Computed values

compound	symmetry	case	theory	remark	result	measured
Al2 Ga1 O6 Y1	Cm	lattice fixed to that of InGaAl2O6	LDA	-	computed VBM–CBM gap 3.44 eV	-
O7 P2 Si1	P63/m	under biaxial strain of +2% in the (0001) plane	HSE06@PBE	-	computed VBM–CBM gap 7.95 eV	-
Ba1 Cl1 Sb1	Cc	uniaxial strain ∥ [010]: +1.5%	PBE	doubtful; without LO-TO splitting	maximum zone-center phonon frequency (no LO-TO splitting) 124 cm-1	-
La1 O6 Sc2 Y1	R32	-	PBE	-	formation energy -3.49 eV/atom	-
TiAl	P-6m2	at 8 GPa	PBE	-	computed VBM–CBM gap 0.00 eV	TiAl (phase not stated) at ambient pressure: band gap 0 eV (metallic, no gap)
SnGe2O6	C222	-	AM05	-	atomic volume 18.3 Å³ per atom	-
Hf1 O4 Zr1	P-4m2	strained +6.75% in shear between [001] and [110]	PBEsol	-	energy difference ΔE with respect to the unstrained lattice 4.973 meV atom⁻¹; shear stress τ 2.210 GPa	-
O4 Si1 Sn1	Cmmm	(001) in-plane biaxial strain of +2%, no out-of-plane cell relaxation	PBEsol	without LO-TO splitting	maximum zone-center phonon frequency (no LO-TO splitting) 774 cm-1	-
Al5 Ni1 Pt4	P3m1	-	PBE	-	D(E) averaged from about 0.2 eV below to about 0.2 eV above EF 0.405 states/eV per atom	-
C2 Hf1 Y1	R-3m	-	LDA	-	atomic volume 13.5 Å³ per atom	-
Ag3 I4 Na1	P-43m	-	PBEsol	-	C44 5.01 GPa	-
BiGaO3	I4/mcm	on the lattice of LuGaO3	PBEsol	-	computed VBM–CBM gap 1.32 eV	-
Co1 Ni6 Pt1 Si8	Pm	under an applied pressure of 5 GPa	optB86b-vdW	-	computed VBM–CBM gap 0.00 eV	-
Al8 Co1 Y2	P4/mmm	-	PBE	-	atomic volume 18.1 Å³ per atom	-
CaMnSe2	I41/amd	-	BLYP	doubtful: it includes the strain energy of another functional's geometry	formation energy -1.23 eV/atom	-
Mo1 S2	-	2D form	PBEsol	-	a-axis length 3.140 angstrom; mean nearest-neighbour (NN) spacing 2.391 angstrom; thickness d from the bottommost to the topmost atom 3.118 angstrom; shortest bond length from Mo to its first coordination sphere 2.391 angstrom; maximum first-shell bond length around molybdenum 2.391 angstrom	-
corundum V2O3	R-3c	-3% biaxial strain in the (10-10) plane	MACE-MPA-0 (machine-learned potential)	-	energy difference ΔE with respect to the unstrained lattice 14.35 meV atom⁻¹; mean in-plane stress σ∥ (positive = tensile) -7.266 GPa	-
Cd1 Ga4 O8 Zn1	F-43m	under biaxial strain of -1.5% in the (001) plane	PBEsol	-	energy difference ΔE with respect to the unstrained lattice 3.011 meV atom⁻¹; mean in-plane stress σ∥ (positive = tensile) -2.805 GPa	-
In1 S1 Sb1 Te2	-	2D form	LAK	doubtful	conduction band minimum below the vacuum level 5.20 eV	-
Ag4 Cl3 F1	P4/mmm	under biaxial strain of -0.5% in the (110) plane	PBEsol	-	out-of-plane strain normal to (110) 0.606 %	-
Nb1 P2 Ta1	Imm2	uniaxial strain ∥ [100]: -0.5%	PBEsol	-	energy difference ΔE with respect to the unstrained lattice 0.331 meV atom⁻¹; uniaxial stress (tension positive) -1.339 GPa	-
Al3 Ga3 Zr2	I-4m2	(001) in-plane biaxial strain of +1.6%, no out-of-plane cell relaxation	PET-OMAD-S (machine-learned potential)	-	energy difference ΔE with respect to the unstrained lattice 5.871 meV atom⁻¹; mean in-plane stress σ∥ (positive = tensile) 3.389 GPa	-
Al1 Co1 Ti2	R3m	-	EAM (force field)	doubtful: it relaxed to a cell whose proportions differ from the given one's by over 8%	GH 36.28 GPa; isotropic Young's modulus in the Voigt–Reuss–Hill (VRH) scheme 96.98 GPa; C11 171.4 GPa; C12 79.12 GPa; C13 58.87 GPa; C33 158.0 GPa	-
C11b HfPd2	-	under biaxial strain of +2.4% in the (001) plane	r2SCAN	without LO-TO splitting	maximum zone-center phonon frequency (no LO-TO splitting) 192 cm-1	-